We ran optB88-vdW on the Au1 Cu4 Sc5 (101) surface (space group P4/mmm) (12.7 Å film) and found that its density of states N(E) averaged over approximately E_F ± 0.2 eV is 0.825 states/eV per atom.
We ran PBEsol on Au substituting for Ni in In1 Ni3 (space group Pm-3m) (1 in 24) and found that its substitution energy E_sub is 0.0 eV.
When the Cl6 In1 Ni1 Rb1 (11-20) surface (space group P312) (12.7 Å film) is calculated with r²SCAN+rVV10, the maximum local spin moment is 1.631 Bohr magnetons.
When a neutral missing Zr atom (site 2 of 3) in S8 Zr5 (space group C2/m) (26-atom cell, Zr-rich) is calculated with PET-MAD-S 1.6 (machine-learned potential), the E_form is 3.7 eV.
We ran r²SCAN on Sb substituting for Sn (site 2 of 3) in Ir5 Sn7 (space group I4mm) (1 in 21) and found that its unit-cell edge length a is 8.584 Å, its lattice parameter c is 6.503 Å, its ⟨d_NN⟩ (dopant site, 10-fold coordination) is 2.996 Å and its change in average atomic volume is 0.176 %.
When the F6 Hg1 Na1 Rb1 (11-20) surface (space group P312) (8.8 Å film) is calculated with r²SCAN, the E_vac − E_VBM is 7.9 eV.
When Mn substituting for Si in A15 Cr3Si (1 in 8) is calculated with PBEsol+DMFT, the largest long-lived d-shell local moment in the paramagnetic state is 1.514 Bohr magnetons and the maximum instantaneous local moment of a d shell is 2.452 Bohr magnetons.
When Ge substituting for Al (site 4 of 4) in TiNb2Al9 (space group Fmmm) (1 in 27) is calculated with r²SCAN, the density of states N(E) averaged over approximately E_F ± 0.4 eV is 0.243 states/eV per atom.
We ran r²SCAN on La2Pd3Zn6 (space group P31m) and found that its density of states N(E) averaged over approximately E_F ± 0.4 eV is 0.477 states/eV per atom.
When Sn substituting for Bi in Bi2 S4 Sr1 (space group R-3m) (1 in 8) is calculated with DD-RSH-CAM (remark: doubtful: the moment doesn't fit the electron count, so bands are partly filled on this k-mesh), the computed maximum gap around the Fermi energy is 0.698 eV, the computed E_gap (HOMO-LUMO) is 0.000 eV, the net spin magnetisation per cell is 0.500 Bohr magnetons and the maximum local spin moment is 0.157 Bohr magnetons.
When the (010) surface of V3W2Mo3 (space group Immm) (10.9 Å film) is calculated with N12, the density of states N(E) averaged over approximately E_F ± 0.2 eV is 0.777 states/eV per atom.
We ran PBEsol on Lu1 O4 P4 Y3 Zn4 (space group Pm) and found that its average electron effective mass is 0.40 m_e.
We ran PBEsol on the neutral Li interstitial in B1 Mg1 O3 Rb1 (space group P213) (24-atom cell) and found that its net spin magnetisation per cell is 0.926 Bohr magnetons and its maximum local spin moment is 0.058 Bohr magnetons.
When Cd3 S1 Te4 Zn2 (space group P1) is calculated with r²SCAN, the hole conductivity effective mass (directional harmonic mean) is 0.242 m_e.
When the (100) surface of Au3In4Sb2 (space group Immm) (9.3 Å film) is calculated with optB88-vdW (remark: doubtful: it includes the strain energy of another functional's geometry), the surface energy σ is 0.6 J/m^2.
We ran r²SCAN on the Hf4 Mn1 Rh3 (110) surface (space group P4/mmm) (6.8 Å film) (remark: doubtful) and found that its work function φ is 4.1 eV.
When a two-dimensional structure of Se6 Ta1 Zr2 (space group R-3) (1 layer) is calculated with r²SCAN+rVV10+SOC, the work function φ is 5.1 eV.
We ran PBEsol+SOC on the Co1 Ru3 (10-10) surface (space group P63/mmc) (9.1 Å film) and found that its density of states N(E) averaged over approximately E_F ± 0.2 eV is 1.456 states/eV per atom, its maximum local spin moment is 0.922 Bohr magnetons and its max. abs. orbital moment on a single atom is 0.055 Bohr magnetons.
When a neutral native Si interstitial in Ba1 O8 Si2 U1 (space group Cmcm) (24-atom cell) is calculated with DD-r²SCANH (remark: doubtful: differences from other cells or methods may come from unequal k-meshes, smearings or other settings), the maximum local spin moment is 0.757 Bohr magnetons.
We ran PBEsol on the (110) surface of Sc2SbTe (space group P4/mmm) (8.7 Å film) and found that its work function φ is 3.6 eV.
When the (001) surface of PtSbAs (space group P21/c) (12.5 Å film) is calculated with SevenNet-l3i5 (machine-learned potential), the surface energy σ is 0.6 J/m^2.
When the rock salt NdN (110) surface (5.3 Å film) is calculated with PBEsol, the work function φ is 2.0 eV.
When Pd substituting for Rh (next to 8 Rh and 4 Ru) in Rh5 Ru4 (space group I4/mmm) (1 in 15) is calculated with MACE-MPA-0 (machine-learned potential), the substitution energy E_sub is 0.3 eV.
We ran BEEF-vdW on Ni1 Pt1 Ta4 (space group P4/mcc) (remark: doubtful: it includes the strain energy of another functional's geometry) and found that its formation energy from the elements is -0.3 eV/atom.
We ran r²SCAN+rVV10 on the (101) surface of TiTa2Ru5Al2 (space group P4/mmm) (12.1 Å film) and found that its density of states N(E) averaged over approximately E_F ± 0.2 eV is 0.481 states/eV per atom.
When the Au2 Co1 Pd1 Sn4 (010) surface (space group C2/m) (4.1 Å film) is calculated with r²SCAN, the computed bandgap energy is 0.0 eV.
When SrMoF6 (space group I4/m) is calculated with BEEF-vdW, the net spin moment is 0.2 μ_B/atom.
When Mo substituting for Si (site 2 of 2) in kyanite (Al2SiO5) (1 in 4) is calculated with r²SCAN, the net spin magnetisation per cell is 2 Bohr magnetons and the maximum local spin moment is 1.100 Bohr magnetons.
We ran PET-MAD-S 1.6 (machine-learned potential) on Cu1 Hf1 Sc1 (space group P4/nmm) and found that its Hill shear modulus is 42.43 GPa, its aggregate Young's modulus Y (VRH) is 108.7 GPa, its elastic constant C11 is 132.7 GPa, its elastic constant C12 is 40.99 GPa, its elastic constant C13 is 67.56 GPa and its elastic constant C33 is 126.6 GPa.
When Cu1 Ga2 Sc2 (space group C2/m) is calculated with r²SCAN, the unit-cell edge length a is 9.935 Å, the unit-cell edge length b is 4.128 Å and the lattice parameter c is 9.760 Å.
When a neutral missing Ga atom in Al1 Ga1 S3 (space group R32) (40-atom cell, from the pure elements) is calculated with SevenNet-l3i5 (machine-learned potential), the E_form is 3.2 eV.
When Fe1 Nb2 S6 (space group C2/m) is calculated with PBEsol, the computed bandgap energy is 0.0 eV.